Q: What does harmonic transition-state theory on RPBE//rev-vdW-DF2 give for the decomposition of *CCHCHCHC to *CHCHCHC and *C on O-modified Ru(0001) (O adatom coverage 9.8 nm⁻²) (1.02 nm² cell) (remark: the barrier may be too low, as DFT didn't follow the whole path)?
A: The log10 of the forward rate constant in s⁻¹ at 200 °C is -19.8, the log10 of the forward rate constant in s⁻¹ at 300 °C is -14.2, the log10 of the forward rate constant in s⁻¹ at 400 °C is -10.2 and the log10 of the backward rate constant in site⁻¹ s⁻¹ at 300 °C and unit coverages is 2.8.

Q: What does harmonic transition-state theory on rev-vdW-DF2 give for the reaction Mo((CH3)3CN)2* + O* → Mo(CH3C(CH2)(CH3)N)((CH3)3CN)* + OH* on Mo(321) (remark: this method missed its lab check on barriers)?
A: The log10(kf/s⁻¹) at 200 °C, per site at unit coverages is 1.9, the log10(kf/s⁻¹) at 300 °C, per site at unit coverages is 3.8, the log10(kf/s⁻¹) at 400 °C, per site at unit coverages is 5.1 and the log10 of the backward rate constant in site⁻¹ s⁻¹ at 300 °C and unit coverages is 1.4.